| crystal | symmetry | method | result |
|---|---|---|---|
| heazlewoodite-type trinickel diselenide | - | DFT-r2SCAN | Vzz(Ni) -1.97 ×10²¹ V/m²; EFG asymmetry parameter η at the Ni site 0.98; absolute value of the nuclear quadrupole coupling constant of nickel 7.72 MHz; highest zero-field quadrupole resonance frequency of the Ni nuclei 4.43 MHz; Vzz(Se) 2.09 ×10²¹ V/m²; EFG asymmetry parameter η at the Se site 0.00 |
| ZnSrOSe | Cmc2_1 | DFT-r2SCAN | Vzz(Se) -11.6 ×10²¹ V/m²; EFG asymmetry parameter η at the Se site 0.70 |
| AlNb6Ta | Pm-3 | DFT-r2SCAN | Vzz(Ta) 0.00 ×10²¹ V/m²; Vzz(Nb) 13.6 ×10²¹ V/m²; EFG asymmetry parameter η at the Nb site 0.50; absolute value of the nuclear quadrupole coupling constant of niobium 105 MHz; highest zero-field quadrupole resonance frequency of the Nb nuclei 17.2 MHz; Vzz(Al) 0.00 ×10²¹ V/m² |
| Cu2BiGdO2S2 | P4mm | DFT-r2SCAN | Vzz(Gd) 7.08 ×10²¹ V/m²; EFG asymmetry parameter η at the Gd site 0.00; absolute value of the nuclear quadrupole coupling constant of gadolinium 218 MHz; highest zero-field quadrupole resonance frequency of the Gd nuclei 109 MHz; Vzz(Bi) -17.1 ×10²¹ V/m²; EFG asymmetry parameter η at the Bi site 0.00 |
| Ca2H2(CN2) | P-3m1 | DFT-r2SCAN | Vzz(Ca) 1.13 ×10²¹ V/m²; EFG asymmetry parameter η at the Ca site 0.00; absolute value of the nuclear quadrupole coupling constant of calcium 1.11 MHz; highest zero-field quadrupole resonance frequency of the Ca nuclei 0.238 MHz; Vzz(C) -4.21 ×10²¹ V/m²; EFG asymmetry parameter η at the C site 0.00 |
| Sn3AgCa2 | Cm | DFT-r2SCAN | Vzz(Ag) -1.62 ×10²¹ V/m²; EFG asymmetry parameter η at the Ag site 0.93 |
| Na2GeOsO6 | P1 | DFT-r2SCAN | Vzz(Ge) -7.61 ×10²¹ V/m²; EFG asymmetry parameter η at the Ge site 0.34; absolute value of the nuclear quadrupole coupling constant of germanium 36.1 MHz; highest zero-field quadrupole resonance frequency of the Ge nuclei 5.95 MHz |
| C20H14N2O2 | P2_1/c | r2SCAN+rVV10 | Vzz(O) 14.2 ×10²¹ V/m²; EFG asymmetry parameter η at the O site 0.75; absolute value of the nuclear quadrupole coupling constant of oxygen 8.79 MHz; highest zero-field quadrupole resonance frequency of the O nuclei 2.42 MHz; Vzz(N) -8.95 ×10²¹ V/m²; EFG asymmetry parameter η at the N site 0.16 |